Calculated properties

Experimentally, Mg0.5Zn0.5O (alloy) has a band gap of 4.5 eV (film). MgZnO2 (R-3m) (under +2.4% of biaxial strain in the (0001) plane ({111} on the underlying cubic axes)) was studied in WC, where its calculated widest gap in the density of states around EF equals 2.479 eV and its calculated energy of the lowest unoccupied state relative to the highest occupied state equals 2.479 eV.
Within GGA-PBE, orthorhombic Sr3SnHf2O9 (Cmmm) (remark: doubtful: it includes the strain energy of another functional's geometry) is found to have a formation energy from the elements of -2.95 eV/atom.
Experiment gives CoFe (Pm-3m) a saturation moment per atom of 2.4 μB (nearly complete atomic order). orthorhombic CoFe (Cmmm) was studied in GGA-PBEsol, where its net spin moment equals 2.14 μB per atom.
CrB-type CaSi (001) (film thickness 5.8 Å) was studied in r²SCAN, where its near-Fermi-level density of states (DOS, window half-width ≈ 0.2 eV) equals 1.061 states/eV per atom.